When HgMgP4Sn2 [I-4] is calculated with Boltzmann equation in r2SCAN+rVV10, the share of the lattice thermal conductivity that is tunnelling between modes at 300 K by the Boltzmann equation in r2SCAN is 1.34 %, the ratio of the lattice thermal conductivity in r2SCAN with dispersion forces at 300 K in the best direction to that in the worst is 1.25, the lattice thermal conductivity in r2SCAN with dispersion forces at 300 K in the worst direction is 3.84 W/(m K), the mean width of the phonons, as a share of their frequency, in r2SCAN with dispersion forces at 300 K is 0.9 % and the mean lattice thermal conductivity at 300 K by the Boltzmann equation in r2SCAN is 4.48 W/(m K).
We ran Boltzmann equation in r2SCAN on O3SrZn2 [Immm] and found that its share of the lattice thermal conductivity that is tunnelling between modes at 300 K by the Boltzmann equation in r2SCAN is 9.72 %, its ratio of the best direction's lattice thermal conductivity to the worst's at 300 K by the Boltzmann equation in r2SCAN is 1.21, its lattice thermal conductivity in its worst direction at 300 K by the Boltzmann equation in r2SCAN is 4.13 W/(m K), its mean width of the phonons, as a share of their frequency, at 300 K by the Boltzmann equation in r2SCAN is 4.98 % and its mean lattice thermal conductivity in r2SCAN at 300 K is 4.5 W/(m K).
We ran Boltzmann equation in r2SCAN on orthorhombic MgGeN2 [Pna21] and found that its share of the lattice thermal conductivity that is tunnelling between modes at 300 K by the Boltzmann equation in r2SCAN is 0.00 %, its ratio of the best direction's lattice thermal conductivity to the worst's at 300 K by the Boltzmann equation in r2SCAN is 1.08, its lattice thermal conductivity in r2SCAN at 300 K in the worst direction is 62.6 W/(m K), its mean width of the phonons, as a share of their frequency, at 300 K by the Boltzmann equation in r2SCAN is 0.40 % and its mean lattice thermal conductivity at 300 K by the Boltzmann equation in r2SCAN is 65.40 W/(m K).
When CuTaS3 [Pnma] is calculated with Boltzmann equation in r2SCAN+rVV10, the share of the lattice thermal conductivity that is tunnelling between modes at 300 K by the Boltzmann equation in r2SCAN is 1.00 %, the ratio of the best direction's lattice thermal conductivity to the worst's at 300 K by the Boltzmann equation in r2SCAN is 3.87, the lattice thermal conductivity in its worst direction at 300 K by the Boltzmann equation in r2SCAN is 4.36 W/(m K), the mean width of the phonons, as a share of their frequency, at 300 K by the Boltzmann equation in r2SCAN is 1.70 % and the mean lattice thermal conductivity at 300 K by the Boltzmann equation in r2SCAN is 8.61 W/(m K).
We ran Boltzmann equation in r2SCAN on O4Y2 [C2/m] and found that its share of the lattice thermal conductivity that is tunnelling between modes at 300 K by the Boltzmann equation in r2SCAN is 1.00 %, its ratio of the lattice thermal conductivity in r2SCAN at 300 K in the best direction to that in the worst is 1.21, its lattice thermal conductivity in r2SCAN at 300 K in the worst direction is 15.47 W/(m K), its mean width of the phonons, as a share of their frequency, in r2SCAN at 300 K is 1.2 % and its mean lattice thermal conductivity at 300 K by the Boltzmann equation in r2SCAN is 17.48 W/(m K).
We ran Boltzmann equation in r2SCAN+rVV10 on Ba3Hf2O7 [I4/mmm] and found that its share of the lattice thermal conductivity that is tunnelling between modes at 300 K by the Boltzmann equation in r2SCAN is 9.34 %, its ratio of the best direction's lattice thermal conductivity to the worst's at 300 K by the Boltzmann equation in r2SCAN is 1.89, its lattice thermal conductivity in its worst direction at 300 K by the Boltzmann equation in r2SCAN is 2.75 W/(m K), its mean width of the phonons, as a share of their frequency, at 300 K by the Boltzmann equation in r2SCAN is 2.72 % and its mean lattice thermal conductivity in r2SCAN with dispersion forces at 300 K is 4.4 W/(m K).
When CuPS [Pnma] is calculated with Boltzmann equation in r2SCAN+rVV10, the share of the lattice thermal conductivity that is tunnelling between modes at 300 K by the Boltzmann equation in r2SCAN is 1.43 % and the mean width of the phonons, as a share of their frequency, at 300 K by the Boltzmann equation in r2SCAN is 1.68 %.
When CdMg2O4Zn [I-42m] is calculated with Boltzmann equation in r2SCAN, the share of the lattice thermal conductivity that is tunnelling between modes at 300 K by the Boltzmann equation in r2SCAN is 1.14 %, the ratio of the best direction's lattice thermal conductivity to the worst's at 300 K by the Boltzmann equation in r2SCAN is 1.77, the lattice thermal conductivity in r2SCAN at 300 K in the worst direction is 14.4 W/(m K), the mean width of the phonons, as a share of their frequency, at 300 K by the Boltzmann equation in r2SCAN is 0.87 % and the mean lattice thermal conductivity at 300 K by the Boltzmann equation in r2SCAN is 21.80 W/(m K).